Computed values

We ran LDA on ZnBiP in I212121 and found that its formation energy is 0.08 eV/atom.
We ran rMS-RPBEl on trigonal In3Al3Sb2As4 in P3m1 and found that its formation energy is -0.26 eV/atom.
When tetragonal Zn3SnTe4 in I-42m is calculated with LDA, the formation energy is -0.21 eV/atom.
When tetragonal TaIr2Ga in I4/mmm is calculated with PET-OMat-S (machine-learned potential), the formation energy is -0.57 eV/atom.
We ran PET-MAD-S 1.6 (machine-learned potential) on orthorhombic K2Mg3GeP4 in C222 and found that its formation energy is -0.65 eV/atom.
We ran r2SCAN+D3(BJ) on BaSrZnCd3Al2Si2 in P1 and found that its formation energy is -0.30 eV/atom.
When cubic Ba2AgAs in Fm-3m is calculated with HSE06 (remark: doubtful: it includes the strain energy of another functional's geometry), the formation energy is -0.81 eV/atom.
When orthorhombic YSc6GaN8 in Cmmm is calculated with PBEsol, the formation energy is -1.75 eV/atom.